Calculated properties

HSE06 gives LuTeCl (P4/nmm, #129) a calculated smallest direct gap of 1.353 eV and a hole mass (harmonic mean over directions) of 0.333 m_e. HSE06 predicts that Al₅P₂As₃ (I4̄m2, #119) (biaxial ε_∥ = +1%, (110) plane) has a calculated smallest direct gap of 2.207 eV.